DFT results

Compound	Symmetry	Case	Method	DOS within ~0.2 eV of E$_F$ [states/eV per atom]
Mo$_3$Rh$_2$Pt	P$\bar{6}$m2	constrained to the Mo$_3$Rh$_2$Ni lattice	HSE06	0.643